DFT results

Formula, Case, Theory, Remark, ¹¹⁵In C_Q [MHz], Asymmetry ηQ of the quadrupole coupling tensor
amorphous InGaZnO4 of low density (4.75 g/cm³), "In atom (bonded to 5 O at 2.05 to 2.39 Å), defect-free, quenched sample 7", r²SCAN, "such values missed their lab check, which had only other elements; a learned potential made the glass", -162, 0.29